DFT results

When bulk InP (F-43m) in which 1.56% of the indium sites are occupied by gallium (impurity density 3.1×10²⁰ cm⁻³) (periodic array of neutral dopants, at the undoped r2SCAN+rVV10 lattice, no spin-orbit coupling) is calculated with LAK on r2SCAN geometries (remark: not checked against measurements), the rms electron–impurity matrix element times supercell volume at momentum transfer 0.93 Å⁻¹, 0.88 eV from the band edge is 66 eV Å³. We ran r²SCAN on an O atom (bonded to 2 In and 1 Ga; 3.22 Å from the defect) at an O vacancy with one H 2.5 Å away (charge -1; as H on metal; the missing O was bonded to 3 In and 1 Ga; the metals nearest to the vacant site are Ga at 1.6 Å, In at 2.1 Å, In at 2.2 Å, In at 2.4 Å and In at 3.6 Å) in amorphous oxide with a metal composition of In:Ga:Zn = 10:1:1 (remark: such values missed their lab check; a learned potential made the glass; the structure isn't a minimum in HSE06; metals trap two of the electrons, and in HSE06 such forms are almost never as stable as charge +1) and found that its ¹⁷O quadrupolar coupling constant C_Q is 4.89 MHz and its quadrupole asymmetry parameter η is 0.21. When random substitution of nickel by chlorine in cubic NiAl (Pm-3m, cubic) (6.1 per 100 lattice sites, or 12% of the Ni sites) is calculated with LDA on PBEsol geometries (remark: many defects may have changed form on relaxing), the Fermi-level DOS per atom is 0.34 states/(eV atom). We ran rev-vdW-DF2 on the band of the O-H stretch of weakly hydrogen-bonded OH bonded to Ga (one mode per cell) at the reacting site before the step O-H* + O-ZnEt* → (O)2Zn* + C2H6 (earlier: ZnEt2 binds at O-H and loses Et as C2H6) on amorphous InGaZnO4 surface with 6.9 OH groups per nm² (1.2 nm² cell) (remark: one small patch, and a learned potential made the glass) and found that its average length of the stretching bonds is 0.974 Å. We ran HSE on a pair made of Fe at the Ga position and N at the O position in beta-Ga2O3 (charge +1, spin 5/2, on the Ga site with 6 O at a mean 2.00 Å and the O site with 3 Ga at a mean 1.87 Å, about Cs symmetry, nucleus: Fe with 5 O at 1.94 to 2.13 Å and 1 N at 2.09 Å, part of the defect and with the most spin) (remark: transition-metal guests' couplings missed their lab check; the orbital term is left out, and may be large) and found that its A_iso(⁵⁷Fe) is -20.4 MHz and its axial component T of the ⁵⁷Fe hyperfine tensor (A∥ = a_iso + 2T) is -0.27 MHz. When the isolated Cu adatom on Pd(111) at an A step (square microfacet) is calculated with RPBE (remark: the slab's magnetism may be an artefact), the step attachment energy at the ascending step edge, relative to the terrace (negative if bound to the step) is -0.620 eV. When an O atom (bonded to 2 In and 2 Zn; 3.34 Å from the defect) at an O vacancy holding one H (charge -1; as H on metal; the missing O was bonded to 2 In and 2 Zn; nearest metals In at 1.7 Å, In at 2.0 Å, Zn at 2.3 Å, Zn at 2.9 Å and Ga at 3.6 Å) in amorphous In-Ga-Zn oxide (In:Ga:Zn = 5:1:3) is calculated with r²SCAN (remark: such values missed their lab check; a learned potential made the glass; it may ionize in a larger cell; metals trap two of the electrons, and in HSE06 such forms are almost never as stable as charge +1), the ¹⁷O quadrupolar coupling constant C_Q is 2.73 MHz and the quadrupole asymmetry parameter η is 0.21. When interstitial H near the interfaces of HfO2 over SiO2 on Si(001) (4.8 Å into the amorphous HfO2 from interface 2, the first interface of SiO2 with HfO2, bonded to 1 O at charge +1, bonded to 3 Hf at charge -1) is calculated with HSE (remark: one site in one model; one charge is only metastable; the H stays a proton, with its electrons on the stack's own atoms; this method missed its lab check; includes rebonding), the ΔQ (0/-1) is 6.9 amu^½ Å.